| Crystal | Space group | Functional | Result |
|---|---|---|---|
| gallium aluminum arsenide GaAl5As6 | P3m1 | M06-2X | calculated bandgap 4.1 eV |
| GdYMn2Fe2Si4 | C222 | SevenNet-l3i5 (machine-learned potential) | shear sound speed (polycrystalline) 3.062 km/s; θD from the mean sound velocity 408.2 K |